## cubic mercury(II) fluoride
DD-r²SCANH with spin-orbit coupling results
calculated band gap: 4.1 eV